Simulation summary

crystal  functional  remark  result
a-Y26.2Sc8.7Zr3.7Hf2.9O43.8N14.6  r²SCAN  a learned potential made the glass  static dielectric constant 20.9
amorphous silver-antimony-tellurium-selenium (6 at.% Ag, 17 at.% Sb, 20 at.% Te and 57 at.% Se)  r2SCAN+rVV10  a learned potential made the glass  mass density 5.385 g/cm³; elastic modulus 20.1 GPa; bond length (mean) 2.649 Å; formation energy E_f -0.0223 eV atom⁻¹
amorphous Al79Zn21 oxide  r2SCAN with HSE06's shift  a learned potential made the glass  theoretical Tauc optical gap 4.51 eV; refractive index n at λ = 633 nm 1.708
amorphous Ge32S45.6Te22.4  a learned potential  -  mass density 3.585 g/cm³; atomic density (N) 32.48 atoms/nm³; average coordination number 2.664
amorphous germanium-arsenic-selenium (22 at.% Ge, 47 at.% As and 31 at.% Se)  r2SCAN+rVV10  a learned potential made the glass  mass density 4.677 g/cm³; elastic modulus 27.5 GPa; average coordination number 2.92; bond length (mean) 2.454 Å; formation energy E_f -0.0139 eV atom⁻¹
a-IGZO (Zn:In:Ga = 37:34:29)  r2SCAN with HSE06's shift  a learned potential made the glass  refractive index n at λ = 633 nm 2.038
a-SiN1.174 (ρ = 2.994 g/cm³)  r²SCAN  a learned potential made the glass  static dielectric constant 9.71
amorphous Zr80Mg12Sr8 oxynitride with 17% N  r2SCAN with HSE06's shift  a learned potential made the glass  theoretical Tauc optical gap 3.96 eV; refractive index n at λ = 633 nm 2.224